Simulation summary

Within HSE06, HfNi2As2 (P-3m1) is found to have an average DOS within approximately ±0.2 eV of the Fermi level of 0.367 states/eV per atom.
A two-dimensional crystal of Zr3VTe8 (R-3m, no. 166) (1 layer thick) was studied in HISS, where its average DOS within approximately ±0.2 eV of the Fermi level equals 0.159 states/eV per atom, its DOS spin polarization near E_F equals 16.46 % and its maximum local spin moment equals 2.095 μB.
Within HSE03, the Sc4PtNi2Au (10-10) surface (R-3m, no. 166) (3.9-Å-thick slab) is found to have an average DOS within approximately ±0.2 eV of the Fermi level of 0.675 states/eV per atom.
Within GGA-PBEsol, the Hf2CrN3 (001) surface (Immm, no. 71) (9.2-Å-thick slab) is found to have an average DOS within approximately ±0.2 eV of the Fermi level of 0.379 states/eV per atom, a DOS spin polarization near E_F of 10.70 % and a maximum local spin moment of 2.257 μB.
Within mBEEF, BaAg2Al2 (I4/mmm) is found to have an average DOS within approximately ±0.2 eV of the Fermi level of 0.538 states/eV per atom.
Within HSE06, a (110) surface slab of PdCuZnAl (thickness ~11 Å, Sn replacing the outermost Al atoms) is found to have an average DOS within approximately ±0.2 eV of the Fermi level of 0.231 states/eV per atom.
Within r²SCAN, the Zr2RhAu6 (001) surface (C2/m, no. 12) (12.5-Å-thick slab) is found to have an average DOS within approximately ±0.2 eV of the Fermi level of 0.505 states/eV per atom.
the MnFeAl2 (100) surface (I-4m2, no. 119) (5.4-Å-thick slab) was studied in TASK, where its average DOS within approximately ±0.2 eV of the Fermi level equals 0.482 states/eV per atom, its DOS spin polarization near E_F equals -42.77 % and its maximum local spin moment equals 3.931 μB.
The (001) surface of Ca3Y (P4/nmm) (21.5 Å film) was studied in GGA-PBEsol, where its average DOS within approximately ±0.2 eV of the Fermi level equals 1.286 states/eV per atom.
Within rev-vdW-DF2, V2RhGa (I4/mmm) is found to have an average DOS within approximately ±0.2 eV of the Fermi level of 0.706 states/eV per atom.
the Ni2Cu (001) surface (C2/c, no. 15) (8.1-Å-thick slab) was studied in HSEsol (remark: doubtful: the cells may be in different spin or electronic states, so their differences needn't come from the stated change), where its average DOS within approximately ±0.2 eV of the Fermi level equals 0.224 states/eV per atom, its DOS spin polarization near E_F equals 16.26 % and its maximum local spin moment equals 0.970 μB.
Within GGA-PBEsol, the CrAu8Ag2 (010) surface (P-1, no. 2) (9.8-Å-thick slab) (remark: not the ground state; doubtful) is found to have an average DOS within approximately ±0.2 eV of the Fermi level of 0.361 states/eV per atom.
the WRu5 (10-10) surface (P-62m, no. 189) (4.1-Å-thick slab) was studied in r2SCAN+rVV10, where its average DOS within approximately ±0.2 eV of the Fermi level equals 1.185 states/eV per atom.
Within GGA-PBEsol, the (100) surface of Hf2CuGa2 (P4/mbm) (6.3 Å film) (remark: doubtful) is found to have an average DOS within approximately ±0.2 eV of the Fermi level of 0.794 states/eV per atom.
The (110) surface of Sc3Ir2Cu (P4/mmm) (4.4 Å film) was studied in HSE06 (remark: doubtful), where its average DOS within approximately ±0.2 eV of the Fermi level equals 0.510 states/eV per atom.
the Ti3Co (100) surface (Imm2, no. 44) (8.6-Å-thick slab) was studied in GGA-PBEsol, where its average DOS within approximately ±0.2 eV of the Fermi level equals 1.449 states/eV per atom.
the SrZnGa2Sn (100) surface (Imm2, no. 44) (4.5-Å-thick slab) was studied in GGA-PBEsol (remark: doubtful), where its average DOS within approximately ±0.2 eV of the Fermi level equals 0.560 states/eV per atom.
Sc4SnBiN2 (P-6m2, no. 187) was studied in r²SCAN, where its average DOS within approximately ±0.2 eV of the Fermi level equals 0.453 states/eV per atom.
Within GGA-PBEsol, V4C3 (R-3m) is found to have an average DOS within approximately ±0.2 eV of the Fermi level of 0.460 states/eV per atom.
Within HSE06, the NiAl5 (10-10) surface (P-3m1, no. 164) (7.3-Å-thick slab) is found to have an average DOS within approximately ±0.2 eV of the Fermi level of 0.344 states/eV per atom.
The (111) surface of La6In2N (Fm-3m) (5.8 Å film) was studied in HISS, where its average DOS within approximately ±0.2 eV of the Fermi level equals 1.027 states/eV per atom.
the CaAg2In (10-10) surface (P63/mmc, no. 194) (8.2-Å-thick slab) was studied in r2SCAN+D4, where its average DOS within approximately ±0.2 eV of the Fermi level equals 0.565 states/eV per atom.
The (101) surface of FePt4Pd (P4/mmm) (10.6 Å film) was studied in HSE06, where its average DOS within approximately ±0.2 eV of the Fermi level equals 0.469 states/eV per atom, its DOS spin polarization near E_F equals -26.94 % and its maximum local spin moment equals 3.718 μB.
Within GGA-PBEsol, the (010) surface of PtPdSi2 (Pmc21) (6.0 Å film) is found to have an average DOS within approximately ±0.2 eV of the Fermi level of 0.550 states/eV per atom.